{"compound": "WC-type ZrS", "system": "biaxially strained by -1% in the (10-10) plane", "method": "r2SCAN", "lowest q = 0 optical phonon frequency ν_opt (minus sign if imaginary) [cm⁻¹]": 315.5}
{"compound": "orthorhombic ZrHfO4", "space_group": "Cmmm, no. 65", "system": "at a pressure of 6 GPa", "method": "HSE06", "calculated minimum vertical band gap [eV]": 5.294}
{"compound": "orthorhombic NiPtIrTa", "space_group": "Pmmm, no. 47", "method": "HSE06", "remark": "without LO-TO splitting", "highest phonon wavenumber at q = 0 (without LO–TO splitting) [cm⁻¹]": 213}
{"compound": "TiRhNi2", "space_group": "I4/mmm", "method": "r2SCAN", "DOS near E_F (about ±0.2 eV) [states/eV per atom]": 0.630, "average electron speed at the Fermi level [10⁵ m/s]": 2.694, "spin polarization near the Fermi level [%]": -48.66, "maximum local spin moment [Bohr magnetons]": 0.519}